DFT results

Compound  Space group  System  Method  Remark  Result
2H-molybdenum(IV) telluride  P6$_{3}$/mmc  Zn$_\text{i}$ center  r2SCAN+rVV10  -  Zn–Te nearest-neighbour bond length for charge +2 2.74 Å; Zn–Te nearest-neighbour bond length for charge +1 2.76 Å; Zn–Te nearest-neighbour bond length for charge 0 2.74 Å
a-InGaZnO$_{4}$ (low density, 5.53 g/cc)  -  O atom (bonded to 1 Ga and 2 Zn at 1.83 to 2.10 Å), sample 8, generated by quenching, no defect introduced  LAK on r2SCAN geometries  such values missed their lab check; a learned potential made the glass; the sign means little, as η is near 1  C_Q(¹⁷O) 4.74 MHz
amorphous In-Ga-Zn-O (In:Ga:Zn = 3:1:1)  -  O atom (bonded to 4 In; 3.32 Å from the defect) at an O vacancy holding one H (charge -1; as H on metal; the missing O was bonded to 2 In and 2 Zn; nearest metals Ga at 1.6 Å, In at 1.6 Å, Zn at 2.1 Å, Ga at 3.2 Å and Zn at 3.4 Å)  r2SCAN meta-GGA  not checked against measurements; a learned potential made the glass; it may ionize in a larger cell; metals trap two of the electrons, and in HSE06 such forms are almost never as stable as charge +1; without the cell's charged background, about 0.2 eV higher per unit of positive charge; with the core hole its sign may differ  initial-state O 1s core-level binding energy shift relative to the O average in the defect-free film -0.02 eV; initial-state chemical shift of the O 1s XPS binding energy from the same atom's defect-free value -0.28 eV
OH-terminated a-SiO$_{2}$, 4.1 OH/nm²  -  etch step (*O)2SiF2 + H2O(g) → (*O)SiF2(OH) + *OH (H2O breaking the Si-O back bond), initial bond lengths at one Si site: Si–F 1.58 and 1.58 Å, Si–O 1.59 and 1.61 Å, cell area 1.45 nm²  ωB97M-V//r2SCAN+rVV10  not checked against measurements; one patch of a glass that a learned potential made; one site of one small amorphous model; the reference surface relaxed to a lower form; the surface is metastable, as it has a lower form  energy of adsorption before the reaction step (negative if bound) -0.39 eV; ΔE$_{rxn}$ (separated reactants → product) -0.20 eV; ΔE$_{rxn}$ (separated reactants → product, most favourable site found) -0.36 eV